DFT results

Crystal, Theory, Remark, Formation energy [eV]
threefold vacancy beside La in polar HfO2 at Δμ(O) = −3.8 eV, HSE06, Fermi level 2 eV below the conduction edge, 2.37
defect cluster of two Ti impurities and one adjacent vacancy (CN = 4 vacant site) in ZrO2 with Δμ(O) = −4.15 eV, "VASP (PBEsol, Makov-Payne)", Fermi level 2 eV below the conduction edge, 0.00159